First-principles data

We ran r²SCAN on μ-Nb₆Fe₇ (R-3m) and found that its E_f is -0.03 eV per atom. We ran r2SCANh on Ag16 Cu8 P8 S31 Te1 (P1) and found that its calculated E_g is 2.06 eV. When Ru2 Y1 Zr1 (1 1 1) (P4/mmm) is calculated with GGA-PBEsol, the surface energy γ is 2.18 J/m2. When Na2MnGeO4 (Pc) is calculated with r2SCAN+U, the shear modulus is 26 GPa and the tensile modulus is 70 GPa. We ran r2SCAN+rVV10 on Cd2 Mg1 Te4 Zn1 (I-4) and found that its magnetic moment per atom is 0.00 μB/atom. When Al1 La3 O1 (1 0 0) (Pm-3m) is calculated with r2SCAN+rVV10, the surface energy γ is 1.05 J/m2. When Hf7 O16 Sr2 (R-3) is calculated with DD-RSH-CAM with spin-orbit coupling, the calculated E_g is 7.40 eV. We ran r²SCAN on a H interstitial (Hᵢ) in Ge1 Pt1 Y2 (P2₁/m) and found that its H binding energy (one added atom) is 0.24 eV, its ΔV on adding one H atom is -0.7 Å^3 and its net cell magnetic moment change ΔM for one added H atom is 0.00 μ_B. We ran RPBE on Ni1 Zn4 (1 2 1) (I4/m) (slab: large) (remark: relaxed again to a volume 9% larger than its try's) and found that its RPBE ΔE_ads(*Cl) is -0.59 eV, its *OH adsorption energy ΔE from RPBE is 0.15 eV and its ΔE_Cl* − ΔE_OH* from RPBE is -0.748 eV. When As4 Ca1 Cd1 Si2 (I-4) is calculated with r²SCAN (remark: no self-trapped carrier was found), the E_ST (hole) is 0.00 eV. When Al1 Bi3 O36 Ta12 (1 0 0) (Cm) is calculated with r²SCAN (remark: may be polar), the surface energy γ is 1.10 J/m2. When Cu5 In1 Sc12 (1 1 1) (Immm) is calculated with r²SCAN, the work function φ is 3.57 eV. When Ba1 Cu2 Sb2 (P4/nmm) is calculated with r2SCAN+rVV10, the V/N is 23.2 Å³ per atom. When As4 Ga2 Mg1 Si1 (I-42m) is calculated with an optimally tuned hybrid (PBE-based), the tuned short-range Fock exchange fraction α is 27.6 % and the quadratic spread of the Wannier function used to tune the functional is 3.13 Å². When Mo1 Pb4 Sn11 Te16 (I4/mmm) is calculated with r2SCAN+rVV10, the V/N is 31.9 Å³ per atom. We ran r2SCAN+rVV10 on SnTe2 (I4/mcm) and found that its V/N is 31.4 Å³ per atom. When Al4 Ta2 Zr1 (I4/mmm) is calculated with r²SCAN, the spin polarization P of the electric current (P < 0 for minority spin) is 0.00 %, the smallest unscreened plasma frequency for any polarisation direction is 2.15 eV, the ħω_p (largest principal component) is 2.41 eV, the resistivity–mean free path product is 43.8 10⁻¹⁶ Ω m², the minimum ρλ over the transport axes is 41.6 10⁻¹⁶ Ω m² and the ρλ along the worst axis is 44.9 10⁻¹⁶ Ω m². We ran HSE on Pb2 Se4 Si1 (P2₁/c) and found that its calculated smallest direct band-gap energy E_g,dir is 2.44 eV and its calculated fundamental gap including spin–orbit effects is 2.14 eV. We ran r²SCAN on Cu2 Ni1 (10-10) (P-3m1) and found that its work function φ is 4.59 eV. When Mo5 Ta2 (21-37) (R-3m) is calculated with r²SCAN, the surface energy γ is 3.22 J/m2. When GaAlN2 (P3m1) is calculated with evGW0 from r2SCAN, the lowest direct quasiparticle bandgap at the evGW₀ level is 4.87 eV. We ran r2SCAN+rVV10 on Ca2 Ge1 Pd3 (11-26) (R-3m) and found that its surface energy γ is 1.28 J/m2. We ran r²SCAN on the (012) surface of KMo2SbO8 (P-1) and found that its surface energy γ is 0.26 J/m2. When Cu1 In1 Mg2 Te4 (1 0 2) (I-42m) is calculated with the study of adsorption in HSE06 (starting from r2SCAN+rVV10's structures), the E_ads(O) from HSE06 is 0.95 eV, the E_ads(S) from HSE06 is 0.27 eV and the HSE06 adsorption energy difference ΔE_O* − ΔE_S* is 0.68 eV.